Computed values

When Sn substituting for Ru at the Σ3 (112)[1-10] symmetric tilt grain boundary in CsCl-type RuAl (one solute atom per 0.87 nm²) is calculated with DFT (r2SCAN) (remark: not checked against measurements; the host has moments that may be an artifact), the segregation energy at the most stable site, relative to a substitutional site in bulk RuAl (negative = favorable segregation) is -0.60 eV.